With r2SCAN, we obtain for Ba2NF [R-3m] a GH of 25.36 GPa, a polycrystalline Young's modulus (Hill) of 65.58 GPa, a single-crystal elastic constant C11 of 94.44 GPa, a single-crystal elastic constant C12 of 36.54 GPa and a single-crystal elastic constant C13 of 35.82 GPa.
Calculations on Ba4Hf3O10 [I4/mmm] (+1.5% shear strain between [100] and [001]) with PET-OMat-S (machine-learned potential) yield a total energy per atom referenced to zero strain of 0.707 meV atom⁻¹ and a shear stress τ of 0.961 GPa.